## Ge_In-H complex near the a-HfO2/a-In3GaZn2O8 interface, 3.3 Å into the amorphous In3GaZn2O8 from interface 1
HSE06 results
remark: one site in one model; shallow levels aren't counted; its depth differs with its charge
thermodynamically stable charge state for all Fermi levels in the gap of amorphous In3GaZn2O8: 2 e

## O vacancy decorated with 2 F atoms near the amorphous Al2O3/amorphous In3GaZn2O8 interface, 0.4 Å into the amorphous In3GaZn2O8 from interface 1
HISS results
remark: one site in one model; shallow levels aren't counted
thermodynamically stable charge state for all Fermi levels in the gap of amorphous In3GaZn2O8: 0.00 e